DFT results

Ge (Fd-3m), cleavage through a sheet of interstitial H in the (111) plane, 3.58 H per nm² or 1 per 2 primitive cells of the plane, neutral cell, cut between atomic planes 2.46 Å apart by r2SCAN meta-GGA (remark: on a k-mesh that may miss the band edges) -> computed electronic band gap (cleaved without relaxation, surfaces far apart) 0.00 eV
Ga2O3 (C2/m, No. 12), β-gallia structure, lattice parameters b < c < a, monoclinic angle 104°, uniaxially strained normal to the (100) plane, laterally clamped by r2SCAN meta-GGA (remark: past the first instability in r2SCAN; on a coarse k-mesh that may miss the band edges) -> band gap at the r2SCAN maximum stress 2.24 eV
InP (F-43m), under a constant hydrostatic tension of 2 GPa, in tension along [111], other stresses relaxed, stress and strain counted from the hydrostatic state by r2SCAN meta-GGA (remark: on a coarse k-mesh that may miss the band edges) -> band gap at the r2SCAN maximum stress 0.05 eV
Σ15 (5-12)[11-2] symmetric tilt grain boundary in diamond-cubic C by DFT (PBEsol) (remark: from thin grains and few k-points, so it can be tenths of an eV off; a lower structure may exist) -> computed electronic band gap 4.13 eV
Si (Fd-3m), ordered alloy with Pb on 1 of 16 Si sites, neutral Si15Pb cell of symmetry F-43m, in shear on (111) along [11-2], other stresses relaxed by r2SCAN meta-GGA (remark: on a coarse k-mesh that may miss the band edges) -> E_g at the highest stress reached in r2SCAN (highest filled to lowest empty state, 0 if the impurity supplies carriers) 0.00 eV
LiNbO3 (R3c, No. 161), LiNbO3-type, uniaxial compression along [0001], other stress components relaxed by r2SCAN meta-GGA (remark: on a k-mesh that may miss the band edges) -> computed band-gap energy at 0% strain in compression 4.00 eV, computed band-gap energy at 0.8% strain in compression 4.01 eV, computed band-gap energy at 2% strain in compression 4.02 eV, computed band-gap energy at 4% strain in compression 4.01 eV, computed band-gap energy at 6% strain in compression 3.99 eV, computed band-gap energy at 8% strain in compression 3.94 eV
free-standing monolayer 2H-WTe2 by dielectric-dependent range-separated hybrid r2SCAN -> computed electronic band gap 1.90 eV
AlN (P6_3mc, No. 186), periodically ordered alloy containing 1 B_Al per 2 Al lattice sites, wurtzite, charge-neutral AlBN2 supercell, space group P3m1, B occupying entire (0001) planes, uniaxial tension along [0001], other stress components relaxed by HSE06 on r2SCAN geometries (remark: on a coarse k-mesh that may miss the band edges) -> E_g at the highest stress reached in r2SCAN (highest filled to lowest empty state, 0 if the impurity supplies carriers) 3.58 eV
GaAs (F-43m, No. 216), periodically ordered alloy containing 1 P_As per 4 As lattice sites, P-43m Ga4As3P cell, zero net charge, [111] tensile loading, transverse and shear stresses relaxed by HSE06 on r2SCAN geometries (remark: on a coarse k-mesh that may miss the band edges) -> E_g at the highest stress reached in r2SCAN (highest filled to lowest empty state, 0 if the impurity supplies carriers) 0.32 eV
the Σ9 (114)[1-10] symmetric tilt grain boundary in rock-salt MgO by HSE06 hybrid DFT (remark: from thin grains and few k-points, so it can be tenths of an eV off) -> computed electronic band gap 4.34 eV, highest occupied level minus bulk valence band maximum 0.53 eV, lowest unoccupied level relative to the bulk conduction band minimum -1.67 eV
HfO2 (P2_1/c, No. 14), baddeleyite, a < b < c, β = 100°, compressive load ∥ [100], other σ_ij = 0 by r2SCAN meta-GGA (remark: on a k-mesh that may miss the band edges) -> computed band-gap energy at 0% strain in compression 4.55 eV, computed band-gap energy at 0.8% strain in compression 4.57 eV, computed band-gap energy at 2% strain in compression 4.62 eV, computed band-gap energy at 4% strain in compression 4.60 eV, computed band-gap energy at 6% strain in compression 4.54 eV, computed band-gap energy at 8% strain in compression 4.32 eV
SiO2 (P3_121, No. 152), low-quartz structure, stretched by the same strain along both in-plane axes of (10-10), thickness free to change by HSE06 on r2SCAN geometries (remark: on a coarse k-mesh that may miss the band edges) -> band gap at the r2SCAN maximum stress 3.64 eV